r²SCAN run on Ti2WRu6Al3 (No. 164), Hf_Ti, 1 in 6 finished: substitutional energy = 0.17 eV
PBEsol+DMFT run on Ag2AuVS4 (I-42m), neutral V-on-Au antisite, 32-atom cell finished: long-time d-shell moment in the paramagnet (maximum over sites) = 2.364 μB, largest instantaneous d-shell magnetic moment = 2.657 μB